bare Co(0001), ordered monolayer of the sulfonic acid C8H18O3S (R-SO3H → RSO3* + ½ H2, R = octyl), 3.81 molecules per nm², 1 per cell
functional: rev-vdW-DF2
remark: not checked against measurements; uncertain by about 0.2 μB
spin moment change Δms of the FM slab on coating: 0.1 μB per molecule